{"compound": "gas-phase proton-transfer reaction IrCl(CO)3 + HCOOH → Ir(HCOO)(CO)3 + HCl", "method": "ωB97M-V//ωB97X-D3(BJ)", "remark": "this method missed its lab check on transition metals' reaction enthalpies", "enthalpy change from reactants to products at 298 K [kJ/mol]": 42.6, "ΔrG(100 °C, 1 bar) [kJ/mol]": 52.4, "ΔrG(200 °C, 1 bar) [kJ/mol]": 54.9, "ΔrG(300 °C, 1 bar) [kJ/mol]": 57.3, "ΔrG(400 °C, 1 bar) [kJ/mol]": 59.6}
{"compound": "gas-phase reaction V(NHtBu)4 → V(NH2)(NHtBu)3 + Me2C=CH2", "method": "ωB97M-V//PBE0-D3(BJ)", "remark": "not checked against measurements", "reaction enthalpy change, ΔH_rxn (298 K) [kJ/mol]": 75.1, "Gibbs free energy of reaction at 298 K and 1 bar [kJ/mol]": 17, "Gibbs free energy of reaction at 500 K and 1 bar [kJ/mol]": -25, "Gibbs free energy of reaction at 700 K and 1 bar [kJ/mol]": -68}
{"compound": "gas-phase reaction TaBr5 + H2 → TaHBr4 + HBr", "method": "PBE0-D3(BJ)", "remark": "not checked against measurements", "reaction enthalpy change, ΔH_rxn (298 K) [kJ/mol]": 103.3, "ΔS_rxn at 298 K and 1 bar [J/(mol K)]": 39}
{"compound": "gas-phase reaction Si(nPr)(OMe)3 → SiH(nPr)(OMe)2 + HCHO", "method": "CCSD(T)//PBE0-D3(BJ)", "remark": "not checked against measurements", "reaction enthalpy change, ΔH_rxn (298 K) [kJ/mol]": 204.1}